Simulation summary

| formula | case | functional | remark | log10 of the Eyring rate per bond in s⁻¹ (80 °C, 1 mol/L of etchant) |
|---|---|---|---|---|
| reaction SiH2(OH)-SiH(SiH3)2 + OH⁻ (Si-Si cleavage, aqueous, Si cluster model) | reactants plus 3 explicit H2O, etchant conc. 1 M, direct non-adduct route | DLPNO-CCSD(T)/CBS//B3LYP-D4 plus ωB97M-V/SMD solvation | this method missed its lab check; the change with temperature is unreliable | 0.3 |